Calculated properties

Nb2Te2Se (space group P21/m, no. 11)
functional: r2SCAN
bulk modulus: 26 GPa

MgCd4Te5 (space group I-4m2, no. 119)
functional: r2SCAN+rVV10
bulk modulus: 42 GPa

Pt3Se2 (space group R32, no. 155)
functional: r2SCAN
bulk modulus: 131 GPa

La8PdAu4 (space group R-3m, no. 166)
functional: PBEsol
bulk modulus: 41 GPa

In2AlAs3 (space group Imm2, no. 44)
functional: r2SCAN+rVV10
bulk modulus: 66 GPa

Li2HfP2 (space group P-4m2, no. 115)
functional: r2SCAN+rVV10
bulk modulus: 59 GPa

Hg2BeTe3 (space group Cc, no. 9)
functional: r2SCAN
bulk modulus: 45 GPa

Dy2Pd2Ga (space group Immm, no. 71)
functional: r2SCAN
bulk modulus: 104 GPa

LaSiO3F (space group P-62c)
functional: r2SCAN
bulk modulus: 113 GPa

ZrMoP (space group P4/nmm, no. 129)
functional: r2SCAN
bulk modulus: 157 GPa

Hf6NiSn2 (space group P-62m)
functional: r2SCAN
bulk modulus: 129 GPa

KNaTiO3 (space group C2/c)
functional: r2SCAN
bulk modulus: 67 GPa

Zn3InAlO6 (space group R3m)
functional: r2SCAN
bulk modulus: 171 GPa

Zr3Nb2Si3 (space group P63/mcm)
functional: r2SCAN
bulk modulus: 155 GPa

CsLiF2 (space group C2/c, no. 15)
functional: r2SCAN+rVV10
bulk modulus: 36 GPa

Ti10HgPbSb4 (space group I422, no. 97)
functional: r2SCAN
bulk modulus: 122 GPa